Calculated properties

1. Ti3Co4Ge2Si2 in Immm: DFT-r2SCAN closest Co–Si contact distance 2.28 Å, closest Co–Ge contact distance 2.30 Å, closest Ti–Ge contact distance 2.64 Å, closest Ti–Si contact distance 2.64 Å